formula	space group	functional	formation enthalpy [eV/atom]
Ti2AsF	Pc	r2SCAN+rVV10	-1.81